According to HSE06, a (10-10) thin film of CaMgAu2 (ca. 9 Å thick, in the ordered crystal's own setting, outermost Au sites occupied by Cu) has a N(E) within ~0.2 eV of E_F of 0.365 states/eV per atom.

At the SG4 level, a (101) film of Ca3La4 (about 11 Å thick ({771} on the underlying cubic axes)) shows a N(E) within ~0.2 eV of E_F of 1.473 states/eV per atom.